Simulation summary

* a Si vacancy near the interface of SiO2 on relaxed Si0.75Ge0.25(001), 1.2 Å into the Si0.75Ge0.25 from interface 1, at a site bonded to 1 Ge + 1 O + 2 Si: HSE (remark: one site in one model; the carrier is trapped on other atoms nearby; its rebonding leaves an atom further out short of a bond; this method missed its lab check) isotropic Ge-73 hyperfine coupling of the atom with the most spin (charge state +1) -107.0 MHz
* V_Ge near the interface of HfO<sub>2</sub>/SiO<sub>2</sub> on Si<sub>0.75</sub>Ge<sub>0.25</sub>(001) strained to Si, 7.3 Å from interface 4 toward the Si<sub>0.75</sub>Ge<sub>0.25</sub> bulk, bottom (001) Si<sub>0.75</sub>Ge<sub>0.25</sub>/SiO<sub>2</sub> boundary, bonds to 1 Ge + 3 Si: HSE (remark: one site in one model; the defect moves or rebonds away from this site; this method missed its lab check) isotropic Ge-73 hyperfine coupling of the atom with the most spin (charge state -1) -119.9 MHz